{"compound": "orthorhombic SrCaGa₈", "space_group": "Cmmm", "method": "GGA-PBE", "density of states within about 0.4 eV of the Fermi level [states/eV per atom]": 0.261, "highest zone-centre vibration of the computed cell [cm⁻¹]": 232.8, "energy of mixing from SrGa4 and CaGa4 in the I4/mmm structure [meV/atom]": 1.759}
{"compound": "cubic CaPb₃", "space_group": "Pm3̄m", "method": "GGA-PBE", "remark": "doubtful", "density of states within about 0.4 eV of the Fermi level [states/eV per atom]": 0.513}
{"compound": "L12 Pd₃Pt", "method": "GGA-PBEsol", "remark": "doubtful", "density of states within about 0.4 eV of the Fermi level [states/eV per atom]": 1.548}
{"compound": "cubic SrPb₃", "space_group": "Pm3̄m", "method": "GGA-PBEsol", "remark": "doubtful", "density of states within about 0.4 eV of the Fermi level [states/eV per atom]": 0.460}